Q: What does scalar-relativistic MP2 give for an isolated pair of neutral He and Hf atoms (lowest electronic state found, spin-unrestricted) (remark: unlike r2SCAN's)?
A: The excess of α over β electrons at an interatomic distance of 0.15 Å is 4 and the excess of α over β electrons at an interatomic distance of 0.2 Å is 4.